Calculated properties

## Pd2AuSbSn in P3m1
r2SCAN-L results
volume per atom: 20.3 Å3/atom

## Ba3OS2 in P-3m1, No. 164
HSE06+BSE results
n at 589 nm including e–h interaction: 2.401